DFT results

[r2SCAN+rVV10] (2×1) Si0.5Ge0.5(100) with one hydrogen atom chemisorbed on each atom of the surface dimers, etch step (*Si)2Ge(OH)2 + H2O(g) + H2O(g) → (*Si)Ge(OH)3 + *SiH + H2O(g) (H2O breaking the Ge-Si back bond, with a second H2O as the proton's relay; once the site has reacted with 1 H2O), at the Ge that starts bonded to O at 1.79, O at 1.81, Si at 2.40 and Si at 2.41 Å, whose 2.40 Å bond breaks, 1.22 nm² cell (remark: not checked against measurements; one random arrangement of the alloy): energy change on co-adsorbing the two unreacted molecules (negative means bound) = -1.12 eV, energy of reaction for infinitely separated reactants and products = 0.02 eV, E(separated products) − E(separated reactants) at the best site found = -0.06 eV, energy of reaction from infinitely separated reactants to surface-bound products prior to desorption = -0.48 eV, E_des of the gaseous product = 0.50 eV
[rev-vdW-DF2//r2SCAN+rVV10] SiO2(101) surface (α-cristobalite) bearing 4.9 OH/nm² as single silanols, reaction O-SiH3* + H2O + H2O → O-SiH2(OH)* + H2 + H2O (co-reactant's ligand exchange; following O-H* + SiH3(NiPr2) → O-SiH3* + HNiPr2; the grafted Si is bonded to one O of the surface), 1.63 nm² cell (remark: not checked against measurements): co-adsorption energy of the two molecules in the initial state, with negative values meaning binding = -1.31 eV, E_rxn (separated products vs. separated reactants) = -0.97 eV, E(separated products, best site found) − E(separated reactants) = -1.34 eV, E_rxn with the gaseous product still adsorbed, relative to the separated reactants = -1.68 eV, combined desorption energy of both gas-phase products = 0.70 eV
[HSE06-D3(BJ)//r2SCAN+rVV10 with a ωB97M-V cluster correction] Ge(111), with one H on each top Ge atom, etch step (*Ge)SiI3 + HF(g) + H2O(g) → *GeH + H2O(g) + SiI3F(g) (HF breaking the last Si-Ge back bond, with H2O as the proton's relay), 1.25 nm² cell (remark: not checked against measurements): energy change on co-adsorbing the two unreacted molecules (negative means bound) = -0.73 eV, energy of reaction for infinitely separated reactants and products = -0.38 eV, energy of reaction from infinitely separated reactants to surface-bound products prior to desorption = -1.07 eV, desorption energy E_des of both gas-phase products = 0.69 eV
[rev-vdW-DF2//r2SCAN+rVV10] β-Si3N4(0001) surface with 6.0 NH2 groups and 6.0 NH groups per nm², etch step (*N)2(*NH)HfF + HF(g) + H2O(g) → (*N)2HfF2···*NH2 + H2O(g) (HF adding across the Hf-N back bond (to *NH), with H2O as the proton's relay; Hf in place of the reacting Si atom; the site also has a dative bond to *NH), 1.50 nm² cell (remark: not checked against measurements): energy change on co-adsorbing the two unreacted molecules (negative means bound) = -1.18 eV, energy of reaction for infinitely separated reactants and products = -1.53 eV, energy of reaction from infinitely separated reactants to surface-bound products prior to desorption = -1.87 eV, E_des of the gaseous product = 0.34 eV
[rev-vdW-DF2//r2SCAN+rVV10] Si(100)-(2×1), with one NH2 and one H on each dimer, and every NH2 on the same side of the row, etch step (*Si)2(*SiH)Si(NH2) + HF(g) + H2O(g) → (*Si)2SiF(NH2) + *SiH2 + H2O(g) (HF breaking the Si-Si dimer bond, with H2O as the proton's relay), 1.18 nm² cell (remark: not checked against measurements): energy change on co-adsorbing the two unreacted molecules (negative means bound) = -1.27 eV, energy of reaction for infinitely separated reactants and products = -1.40 eV, energy of reaction from infinitely separated reactants to surface-bound products prior to desorption = -1.77 eV, E_des of the gaseous product = 0.37 eV